crystal & symmetry & case & functional & remark & max. atomic spin moment m$_s$ [μ_B] \\
\hline
TiSi$_2$O$_6$ & C222 & $\mathrm{Nb_{Ti}}$ defect, sublattice concentration 1/4 & DFT-PBEsol & doubtful & 0.334 \\
TiV$_2$MoO$_8$ & P$\bar{1}$ & - & DFT-HSE06 & - & 1.330 \\